DFT results

ZnAlPO (Pca21) | SevenNet-l3i5 (machine-learned potential) | mean atomic volume 15.7 Å³ per atom
FeB (P-6m2) | WC | average DOS within approximately ±0.2 eV of the Fermi level 0.440 states/eV per atom | average electron speed at the Fermi level 3.639 10⁵ m/s
Lu2SrSe4 (Fd-3m, #227) | r2SCAN | mean atomic volume 31.0 Å³ per atom
ZnVSc2N (P4/mmm, #123) | PBEsol | K0 132 GPa